Calculated properties

Q: What does r2SCAN0 give for a neutral Se vacancy defect in triclinic CsHSe in P-1 (36-atom cell)?
A: The computed largest eigenvalue gap in the neighborhood of the Fermi level is 4.378 eV and the computed E_LUMO − E_HOMO is 4.378 eV.

In the lab, HfB2 (P6/mmm) shows a work function of 3.83 eV.
Q: What does DFT-PBEsol give for the (11-20) surface plane of hexagonal hafnium diboride (6.3 Å film)?
A: The work function φ is 4.31 eV.

Task: estimate the DFT-HSE06 result for the (11-20) surface plane of trigonal HfZr2TiN4 in P3m1 (7.7 Å film) (remark: doubtful: it includes the strain energy of another functional's geometry).
Answer: surface energy σ 2.52 J/m^2

Q: What does DFT-PBEsol give for a film with its surfaces parallel to the (10-11) planes of Sr4In2Ga (about 14 Å thick (on the ordered crystal's own axes), with Ca for the outermost Sr)?
A: The mean density of states in a window of roughly ±0.2 eV centred on EF is 0.972 states/eV per atom.

Q: What does DFT-HSE06 give for hexagonal Ti3Fe3As2P in P-6?
A: The computed band-gap energy is 0.00 eV.

Task: estimate the rev-vdW-DF2 result for triclinic HfPt2Se4TeS in P1.
Answer: calculated density 8.304 g cm⁻³, average distance from each atom to its closest neighbor 2.534 Å, lattice constant a 7.030 Å, length of lattice vector b 7.056 Å, unit-cell parameter c 9.528 Å and average distance between Te and its 3 nearest neighbours 2.757 Å

Q: What does DFT-HSE06 give for a film with its surfaces parallel to the (001) planes of ScNiAl2 (about 13 Å thick) (remark: doubtful: the average over energy may be far from the value at the Fermi level itself, and can even change the other way)?
A: The mean density of states in a window of roughly ±0.2 eV centred on EF is 0.317 states/eV per atom.

Q: What does r2SCAN+rVV10 give for the (110) surface plane of tetragonal Rh4Co in I4/m (12.5 Å film) (remark: doubtful: it includes the strain energy of another functional's geometry)?
A: The surface energy σ is 3.06 J/m^2.

Q: What does DFT-r2SCAN give for a neutral In vacancy in ZrPtIn in F-43m (24-atom cell, from the pure elements)?
A: The formation energy is 2.58 eV.

Task: estimate the DFT-PBEsol result for the (11-20) surface plane of trigonal MoAlN2 in P3m1 (7.5 Å film).
Answer: computed band-gap energy 0.00 eV

Task: estimate the PET-OMat-S (machine-learned potential) result for tetragonal Sc2Pd2Pb in P4/mbm.
Answer: volume 19.9 Å^3/atom

Task: estimate the DFT-r2SCAN result for Se substituting for O (3-fold site) in monoclinic K2Li2RhO4 in C2/m (1 in 16).
Answer: total spin moment ms of the cell 4 Bohr magnetons and maximum site-projected spin moment 0.603 Bohr magnetons